First-principles data

We ran RPBE + transition-state theory with a kT/h prefactor on an O vacancy near the interface of SiO2 on Si-strained Si0.75Ge0.25(001) (0.9 Å into the Si0.75Ge0.25 from interface 1, total charge 0, reaction: Si-Si + H2O → Si-OH + H-Si) (remark: one path at one site in one model; the bonds that change differ from those named; not checked against measurements) and found that its log10 k_r (s⁻¹, ZPE-corrected, T = 125 °C) is -4.0 and its log10 k_r (s⁻¹, ZPE-corrected, T = 400 °C) is 3.2.